Q: What does DFT (r2SCAN) give for LiBaP (P-6m2)?
A: The density is 3.81 g/cm³, the energy above competing phases is 39 meV/atom and the cohesive energy is 3.40 eV/atom.

Q: What does PET-OMat, Reuss's bound at 300 K (on a structure that the potential relaxed and DFT didn't) give for PaTc2 (I41/amd, #141)?
A: The Reuss bulk modulus at 300 K by a learned potential is 187 GPa.